Computed values

According to PBE0-D3(BJ)/SMD//B3LYP-D4, the Ge(OH)₃-H + CH3CO3H reaction (Ge–H oxidation, aqueous) (multistep oxidation in 1 M etchant with 3 extra explicit solvent waters) (remark: this method missed its lab check; B3LYP-D4 and ωB97M-V disagree, so the saddle may be misplaced; ωB97M-V's barriers for Ge and SiGe are far above those from measured etch rates) has a ΔG‡ at 25 °C (maximum rise in G from the reactants or any prior minimum) of 109.1 kJ mol⁻¹ and a log10 of the pseudo-first-order Eyring rate constant per bond in s⁻¹ at 25 °C and 1 mol/L etchant of -6.3.
At the r2SCAN level, a Ga atom (bonded to 4 O; 3.55 Å from the defect) at an O vacancy (charge 0; the missing O was bonded to 1 In and 2 Ga; nearest metals Ga at 1.5 Å, Ga at 1.5 Å, In at 2.3 Å, Ga at 2.7 Å and Ga at 3.5 Å) in amorphous multicomponent oxide with In, Ga and Zn cations in a mole ratio of 2:3:1 (remark: such values missed their lab check; a learned potential made the glass) shows a ⁷¹Ga NMR quadrupolar coupling parameter C_Q of -23.1 MHz and an asymmetry parameter of the nuclear quadrupole interaction of 0.79.